orthorhombic Sr2NiB10 in Pbam / DFT-r2SCAN / states at the Fermi level: 0.063 per eV per atom